Calculated properties

tetragonal SrMnO3 [I4/mcm] by HSE06 -> magnetic moment per atom 0.00 μB per atom
rhombohedral MnBi2Se4 by optB88-vdW -> magnetic moment per atom 0.71 μB per atom
orthorhombic MgFeCr4O8 [Imm2], -1.5% [100] uniaxial strain by PBEsol -> magnetic moment per atom 0.29 μB per atom
cubic MnNiAlSn [F-43m], constrained to the MnNiGaSn lattice by MS2 -> magnetic moment per atom 0.99 μB per atom
tetragonal CrTiHfN3 [I4mm] by r²SCAN -> magnetic moment per atom 0.39 μB per atom
CrTaSe4 [Cmmm] by PBE -> magnetic moment per atom 0.47 μB per atom
Fe2CoPd [P4/mmm], +4.5% shear strain between [100] and [001] by PBEsol -> magnetic moment per atom 1.84 μB per atom
FeCoPd [I4mm] by LDA -> magnetic moment per atom 1.60 μB per atom
tetragonal SrFeNO2 [P4/mmm], (001) in-plane biaxial strain of -1% by PBEsol -> magnetic moment per atom 0.46 μB per atom
trigonal Ta2NbMoCo8 [P3m1], -1.6% [0001] uniaxial strain by PBE -> magnetic moment per atom 0.46 μB per atom
VNbO4 [Cmmm], +3% biaxial strain in the (010) plane by PBE+rVV10L -> magnetic moment per atom 0.32 μB per atom
cubic TiBrCl [F-43m] by LDA -> magnetic moment per atom 0.67 μB per atom